DFT results

Compound & Symmetry & System & Method & Result \\
\hline
TaSi2 & P3212 & Pt substituting for Si, 1 in 18 & r2SCAN & substitutional energy 0.57 eV \\
Hg3Se2Te & Pmm2 & - & vdW-DF3-opt2 & calculated highest occupied to lowest unoccupied eigenvalue gap 0.000 eV \\
Pt5SSe4Te5 & P3m1 & neutral Se vacancy (V_Se) (site 2 of 4), supercell size: 45 atoms, reference: pure elements & rVV10 & defect formation enthalpy ΔHf 1.25 eV \\
ScRuPtSn(100) & I-4m2 & 8.6 Å thick layer & r2SCAN & γ_surf 1.66 J m⁻² \\